DFT results

Q: What does r²SCAN+rVV10 give for the etch step (*O)2SiF2 + CF3(g) → (*O)SiF2• + *OCF3 (CF3• breaking the Si-O back bond, from the O side; once the site has reacted with 1 HF) on a-SiO₂ with an areal fluorine density of 4.1×10¹⁴ cm⁻² (initial Si site coordination: 2 F at 1.56/1.57 Å + 2 O at 1.60/1.60 Å, A_cell = 1.45 nm²) (remark: not checked against measurements; a structure isn't fully relaxed; one patch of a glass that a learned potential made; one site of one small amorphous model; the surface is metastable, as it has a lower form)?
A: The adsorption energy before reaction (negative if bound) is -0.35 eV and the reaction energy (from the separated reactants to the product) is 0.97 eV.